Computed values

PBE+D3(BJ) gives an atomically thin sheet of CaHgCl$_4$ (calcium mercury chloride) an electron affinity of 5.30 eV. RPBE gives an atomically thin sheet of Al$_3$P$_2$N an electron affinity of 2.87 eV. LDA gives an atomically thin sheet of Bi$_2$Te$_2$Se (+1.5% biaxial strain in its plane) an electron affinity of 4.99 eV. PBE predicts that a sheet of GeSe (+1.5% biaxial strain in its plane) has an electron affinity of 3.77 eV.